First-principles data

With r²SCAN+rVV10 shifted to the HSE06 gap, we obtain for Rb4CaU3S12 in Im-3m a zero-frequency electronic refractive index of 2.93, an ion-clamped dielectric constant of 8.59, a real part of the complex refractive index at 589 nm of 2.11, an E_onset (direct absorption, α = 1/μm) of 1.30 eV, a theoretical onset–gap separation (E_onset − E_gap) of 0.03 eV and an E_onset (direct absorption, α = 10/μm) of 1.38 eV.